{"compound": "amorphous Si3N4 with 4.3 NH2 and 4.3 NH per nm²", "system": "reaction triazole → C2H2N3* + H* (by N-H scission, opening one of the surface's Si-N bonds; triazole = 1,2,4-triazole), 1.16 nm² cell, gas at 10 Pa", "method": "transition-state theory on ωB97M-V//r2SCAN+rVV10", "remark": "r2SCAN+rVV10 missed its lab check on sticking probabilities; a lower path may exist; an unconfirmed saddle; its edge-sharing tetrahedra may be unusually reactive; one patch of a glass that a learned potential made; the product can fall back, so it assumes a further step that takes 1 s; the slab has a lower form; with estimated vibrations", "log10 of the net rate per site in s⁻¹, ignoring competing reactions (150 °C)": -3.0, "log10 of the net rate per site in s⁻¹, ignoring competing reactions (250 °C)": -5.0, "log10 of the net rate per site in s⁻¹, ignoring competing reactions (350 °C)": -6.4, "log10 of the net rate per site in s⁻¹, ignoring competing reactions (450 °C)": -7.4}